Crystal & Functional & Shortest Al–Ni bond length between adsorbate and surface [angstrom] & Shortest adsorbate-surface Al-Al bond length [angstrom] & Shortest F–Al bond length between adsorbate and surface [angstrom] & Al–C bond distance in the adsorbate [angstrom] & C–H bond distance in the adsorbate [angstrom] & Al–F bond distance in the adsorbate [angstrom] \\
\hline
Al(CH3)F2 adsorbed on Al/Ni-terminated NiAl(110) & rev-vdW-DF2 & 2.37 & 2.89 & 1.90 & 1.94 & 1.10 & 1.83 \\